{"formula": "Ca2LaSe3", "sg": "P-3m1", "case": "neutral La-on-Ca antisite, 24-atom cell, from the pure elements", "xc": "PET-OMat-S (machine-learned potential)", "E_form [eV]": 0.06}
{"formula": "Cr1 N5 Ti2 Zr2", "sg": "I4/mmm", "xc": "r2SCAN meta-GGA", "D(E) averaged from about 0.2 eV below to about 0.2 eV above EF [states/eV per atom]": 0.392, "DOS spin polarization near EF [%]": 7.83, "largest local spin magnetic moment μ_spin [Bohr magnetons]": 2.758}
{"formula": "Pt1 Se6 Ti3", "sg": "R3̄", "case": "neutral platinum-on-selenium antisite, 30-atom host supercell, chemical potentials taken from the elemental phases", "xc": "rev-vdW-DF2", "remark": "doubtful: it includes the strain energy of another functional's geometry", "E_form [eV]": 1.61}
{"formula": "Ca1 H4 Pt1", "sg": "Immm", "xc": "PET-MAD-S 1.6 (machine-learned potential)", "bulk modulus B [GPa]": 49}
{"formula": "AuAg4In", "sg": "Cmmm", "case": "(010) surface, 12.5 Å film", "xc": "r2SCAN meta-GGA", "remark": "doubtful", "work function [eV]": 4.20}
{"formula": "Au1 Bi1", "case": "(110)-oriented slab, thickness of about 10 Å, with substitution of the outermost Au by Cu", "xc": "HISS+SOC", "work function [eV]": 4.13}
{"formula": "Au1 In2 Pd2(100) surface", "sg": "P4/mbm", "case": "3.7 Å thick layer", "xc": "MACE-MPA-0 (machine-learned potential)", "surface energy σ [J/m^2]": 0.89}
{"formula": "Mg5AgIn4", "sg": "P4/mmm", "xc": "GGA-PBEsol", "elastic tensor component C33 [GPa]": 55.74, "elastic tensor component C44 [GPa]": 15.89, "ν (Hill average)": 0.393, "polycrystalline longitudinal sound velocity [km s⁻¹]": 3.439, "transverse sound velocity vt of the polycrystalline aggregate [km s⁻¹]": 1.446, "Debye temperature derived from elastic moduli [K]": 174.9}
{"formula": "Co1 Si1 Ta4", "sg": "P4/mcc", "case": "neutral tantalum vacancy defect, calculated in a cell of 24 atoms", "xc": "HSE06 hybrid DFT", "D(E) averaged from about 0.4 eV below to about 0.4 eV above EF [states/eV per atom]": 0.520}
{"formula": "Ti4WGe3", "sg": "I4/mcm", "case": "(101) surface, 11.3 Å film", "xc": "HSE12s", "D(E) averaged from about 0.2 eV below to about 0.2 eV above EF [states/eV per atom]": 0.532}
{"formula": "La1 Mg4 Zn8", "sg": "C2/m", "case": "cadmium dopant on a magnesium site, on 1 of 8 sublattice sites", "xc": "vdW-DF", "D(E) averaged from about 0.4 eV below to about 0.4 eV above EF [states/eV per atom]": 0.292}
{"formula": "Mo1 S7 Se1 Ti2 Zr1", "sg": "Cm", "xc": "rVV10", "magnetization M [μB per atom]": 0.15}
{"formula": "Cs4 O4 Rh1", "sg": "I4/m", "xc": "HSE06 hybrid DFT", "remark": "not the ground state", "lattice parameter along the a axis [Å]": 8.780, "c-axis lattice parameter [Å]": 5.908}
{"formula": "Ca1 Nb1 Rh2(110) surface", "sg": "P4/mmm", "case": "6.7 Å thick layer", "xc": "rVV10", "work function [eV]": 3.90}
{"formula": "RbHg2F5", "sg": "Immm", "case": "neutral Hg vacancy, 32-atom cell, from the pure elements", "xc": "PET-OMat-S (machine-learned potential)", "E_form [eV]": 4.05}
{"formula": "chalcopyrite-type CuPN₂", "case": "bismuth dopant on a copper site, on 1 of 8 sublattice sites", "xc": "mBJ", "total magnetic moment per cell [Bohr magnetons]": 0.001, "largest local spin magnetic moment μ_spin [Bohr magnetons]": 0.000}